- 4H-carborundum (P6₃mc), Si-site Ge adjacent to a H interstitial defect, 4H polytype, charge 0, spin 1/2, on the quasi-cubic site of Si, about Cs symmetry, nucleus: Si with 4 C at 1.89 to 1.91 Å and 1 H at 1.93 Å, 1.93 Å from the atom with the most spin: HSE (remark: this charge is never the stable one; the isotropic part lacks core polarization) A_iso(²⁹Si) -31.2 MHz, b(²⁹Si) (A∥ = a + 2b) 0.71 MHz
- elemental silicon, Ga at a substitutional site adjacent to Zn at a substitutional site, charge 0, spin 1/2, about Cs symmetry, nucleus: Si with 4 Si at 2.36 to 2.37 Å, 3.82 Å from the atom with the most spin, mean of 2 alike: HSE (remark: probably depends on the cell's size; the isotropic part lacks core polarization) A_iso(²⁹Si) -5.50 MHz, b(²⁹Si) (A∥ = a + 2b) -3.01 MHz
- alpha-quartz SiO2 (P3221), vacancy of Si next to interstitial H, charge 0, spin 1/2, about C1 symmetry, nucleus: Si with 4 O at 1.60 to 1.61 Å, 4.09 Å from the atom with the most spin: r2SCAN on HSE06 geometries (remark: the isotropic part lacks core polarization) A_iso(²⁹Si) -0.45 MHz, b(²⁹Si) (A∥ = a + 2b) -0.24 MHz
- β-trisilicon tetranitride (P6₃/m), Si-site P adjacent to Si-site P, charge +1, spin 1/2, about C1 symmetry, nucleus: Si with 4 N at 1.72 to 1.76 Å, 3.02 Å from the atom with the most spin: DD-PBE0 on HSE06 geometries (remark: this charge is never the stable one; the isotropic part lacks core polarization) A_iso(²⁹Si) -22.5 MHz, b(²⁹Si) (A∥ = a + 2b) -1.48 MHz
- HfSiO4 (I41/amd), P on Si's site, charge 0, spin 1/2, about C2 symmetry, nucleus: Si with 4 O at 1.62 to 1.63 Å, 5.5 Å from the atom with the most spin, mean of 2 alike: HSE (remark: this charge is never the stable one; the isotropic part lacks core polarization) A_iso(²⁹Si) -1.55 MHz, b(²⁹Si) (A∥ = a + 2b) -0.20 MHz
- Si2N2O (Cmc21), Cu on Si's site, charge -1, spin 1, about C1 symmetry, nucleus: Si with 1 O at 1.63 Å and 3 N at 1.69 to 1.74 Å, 3.14 Å from the atom with the most spin: PBEsol on HSE06 geometries (remark: the isotropic part lacks core polarization) A_iso(²⁹Si) 5.67 MHz, b(²⁹Si) (A∥ = a + 2b) -0.60 MHz
- zinc-blende Si₀.₅Ge₀.₅, Fe interstitial defect, an ordered alloy, charge 0, spin 1, about Td symmetry, nucleus: Si with 4 Ge at 2.40 Å, 6.05 Å from the atom with the most spin, mean of 12 alike: PBEsol on HSE06 geometries (remark: the isotropic part lacks core polarization) A_iso(²⁹Si) 0.62 MHz, b(²⁹Si) (A∥ = a + 2b) 0.02 MHz